{"formula": "(110) surface of molybdenum with a 2×1 superstructure of oxygen in threefold hollows at half-monolayer coverage", "case": "C atom (in C5MoO5; bonded to O and Mo, and to 3 Mo of the surface) of reacted Mo(CO)6 (split into C5MoO5 (on Mo and O) and CO (on Mo)), θ = 0.89 nm⁻²", "xc": "PBEsol ΔSCF on r²SCAN+rVV10 geometries", "remark": "its lab check passed, but had no case like this; other products may be lower", "core-level C 1s binding energy (from the Fermi level, calibrated to one measured line) [eV]": 284.98}
{"formula": "aqueous [PtCl5(H2O)]⁻", "case": "octahedral, singlet", "xc": "ωB97M-V/SMD//B3LYP-D4 with 12 explicit outer waters", "total intrinsic atomic orbital charge on the outer waters [e]": 0.02}
{"formula": "gaseous Zn(allyl)Cl", "case": "name: (allyl)chlorozinc", "xc": "ωB97X-D3(BJ)", "Hirshfeld charge on the Zn atom [e]": 0.53, "Hirshfeld charge on the allyl ligand [e]": -0.21, "Hirshfeld charge on the Cl atom [e]": -0.32}
{"formula": "Al3Ni5", "sg": "Cmmm, #65", "case": "0.2 at.% Al excess, a < b", "xc": "PBEsol + dilute-defect thermodynamics", "remark": "the same calculation in r2SCAN missed its lab check on diffusion in compounds", "effective activation energy at 300 °C of diffusion by the Al vacancy, formation plus migration (along b) [eV]": 3.93, "effective activation energy at 300 °C of diffusion by the Ni vacancy, formation plus migration (along b) [eV]": 2.24, "effective activation energy at 300 °C of diffusion by the Ni interstitial, formation plus migration (along b) [eV]": 4.31}
{"formula": "hydroxyl-covered (0001) face of alpha-Al2O3 bearing 15.3 bridged OH groups per square nanometre", "case": "C atom (in CH4AlO; bonded to 3 H and Al) of the adsorbed product of the step O-AlMe2* + H2O → O-AlMe(OH)* + CH4 (earlier: AlMe3 monomer binds at O-H and loses Me as CH4), θ = 0.73 nm⁻²", "xc": "PBEsol ΔSCF on r²SCAN+rVV10 geometries", "remark": "not checked against measurements; the product may have lower forms", "core-level C 1s binding-energy shift (relative to C bonded to 3 H and Al in gaseous AlMe3) [eV]": -2.11}
{"formula": "SiO2 (amorphous, dried, strained exposed Si, 1.4 free OH/nm²)", "case": "reaction Hf(NEtMe)4 → Hf(NEtMe)3* + NEtMe* (with further changes of bonds, opening one of the surface's Si-O bonds; Hf(NEtMe)4 = tetrakis(ethylmethylamido)hafnium), surface cell area 1.45 nm²", "xc": "ωB97M-V//r²SCAN+rVV10", "remark": "not checked against measurements; one patch of a glass that a learned potential made; other bonds change too; the slab has a lower form", "reaction energy (from the separated reactants to the adsorbed products, with the surface annealed) [eV]": -6.21}
{"formula": "zinc-blende InAs", "case": "Ru_In", "xc": "r²SCAN+rVV10", "Bader charge of the Ru atom (defect charge +1) [e]": 0.16}
{"formula": "Zn2SiO4 in the amorphous state", "case": "reaction Si-O + HF → Si-F + H-O of one molecule with one Si-O bond, for cleavage of one typical Si–O bond of length 1.63 Å, Si center bound to 4 O, departing O bound to 1 Si and 2 Zn, angles at O of 122° and 129° to the bond", "xc": "r²SCAN on r²SCAN+rVV10 geometries", "remark": "the same calculation in r2SCAN+rVV10 missed its lab check on reaction energies; a learned potential made the glass; other bonds change too; the search is unsure in glasses with a metal", "reaction energy (from the free gas and the empty glass, negative if favourable) [eV]": -0.32}
{"formula": "loss of a C atom from CCC* to give C2* + C* on an Al-terminated θ-CuAl2(001) slab", "xc": "harmonic transition-state theory on r²SCAN+rVV10//rev-vdW-DF2", "remark": "the same calculation in rev-vdW-DF2 missed its lab check on barriers; the surface itself rearranges; a much lower path may exist", "log10 of the forward rate constant in s⁻¹ (200 °C)": -1.4, "log10 of the forward rate constant in s⁻¹ (300 °C)": 1.2, "log10 of the forward rate constant in s⁻¹ (400 °C)": 3.0, "log10 of the backward rate constant in s⁻¹ (300 °C, per site at unit coverages)": 2.4}
{"formula": "CuAu-ordered AlGaAs2", "case": "Bi_Ga, alloy with an ordered atomic arrangement", "xc": "hybrid DFT (HSE06)", "highest stable charge [e]": 2, "lowest stable charge [e]": 0.00}
{"formula": "InGaZnO4 in the amorphous state", "case": "Zn atom (bonded to 4 O; to 5 O without the defect; 1.90 Å from the defect) at an O vacancy (charge 0; the missing O was bonded to 1 In and 3 Zn; nearest metals Zn at 1.7 Å, Zn at 1.9 Å, In at 2.0 Å, Zn at 2.5 Å and Ga at 3.5 Å)", "xc": "DFT (r2SCAN)", "remark": "such values missed their lab check; a learned potential made the glass; it may ionize in a larger cell", "quadrupole coupling C_Q of ⁶⁷Zn [MHz]": 31.8, "field-gradient asymmetry η": 0.27}
{"formula": "layered hexagonal Al0.67Sc0.33N doped with 8.33 cat% Ga, held flat", "case": "in-plane lattice fixed to that of wurtzite (0001) at +2% biaxial strain, one Al28Sc16Ga4N48 special quasirandom structure", "xc": "r²SCAN+rVV10", "mean Bader charge of Al [e]": 2.51, "mean Bader charge of Sc [e]": 1.87, "mean Bader charge of Ga [e]": 1.68, "mean Bader charge of N [e]": -2.23}
{"formula": "wurtzite AlN", "sg": "P63mc, #186", "case": "C_N, net magnetization 0 μB (q = +5), 1 μB (q = +4), metastable geometry for q = +4", "xc": "DD-r²SCAN", "remark": "it has rearranged away from the named sites; an unsure charge correction; such values missed their lab check", "relaxation energy (charge +5, from the geometry of charge +4) [eV]": 1.09, "Huang Rhys factor (charge +5, from the geometry of charge +4)": 27, "effective phonon energy (charge +5, along the +5/+4 configuration coordinate) [meV]": 35, "relaxation energy (charge +4, from the geometry of charge +5) [eV]": 1.19, "Huang Rhys factor (charge +4, from the geometry of charge +5)": 24, "effective phonon energy (charge +4, along the +5/+4 configuration coordinate) [meV]": 44}
{"formula": "H-passivated Si(100)-(2×1), each dimer atom bonded to one H", "case": "reaction Si-H* + MoOCl4 → Si-MoOCl3* + HCl (ligand exchange on a hydrogen-ended surface), 1.18 nm² supercell", "xc": "HSE06-D3(BJ)//r²SCAN+rVV10", "remark": "not checked against measurements; a higher saddle may lie on the way; its electronic state is in doubt; the path was followed in a higher electronic state", "transition-state energy (relative to the separated reactants) [eV]": 0.01, "reverse barrier (from the adsorbed products) [eV]": 0.55}
{"formula": "bare tungsten(110)", "case": "reaction HfCp(NMe2)3 → C11H22HfN3* + H* (by C-H scission; HfCp(NMe2)3 = (cyclopentadienyl)tris(dimethylamido)hafnium) at a full inhibitor layer of ethanol (bound by EtOH → C2H5O* + ½ H2; 6.7 per nm²), less one molecule per cell,, surface cell area 1.48 nm², p = 10 Pa", "xc": "transition-state theory on optB88-vdW//r²SCAN+rVV10", "remark": "not checked against measurements; a product has no bond to the surface, and might desorb; the inhibitors move aside, over an unknown barrier; the reference layer relaxed to a lower form; with estimated vibrations", "log10 of the reverse rate constant in s⁻¹ (250 °C)": 1.9}
{"formula": "H/Ge(110) (H-capped everywhere but the reacting site)", "case": "band of the bend of GeH bonded to three Ge (mixed with the wag of AsH2 bonded to Ge; 5 modes per cell) at the reacting site after the step AsH3(g) → AsH2* + H* (at two bonded surface atoms (bare Ge and bare Ge)), 1.4 nm² surface cell", "xc": "rev-vdW-DF2", "remark": "not checked against measurements; the product may have lower forms", "infrared intensity (per cell, field normal to the surface) [km/mol]": 7.3}